Calculated properties

Task: estimate the LDA result for WCu2Pt in P4/mmm (on the lattice of WMo2Pt).
Answer: calculated bandgap 0.00 eV

Experimentally, unstrained BeSe (F-43m) has a band gap of 4.2 eV.
Q: What does WC give for B3 BeSe (+2.4% axial strain in the [110] direction)?
A: The calculated bandgap is 3.60 eV.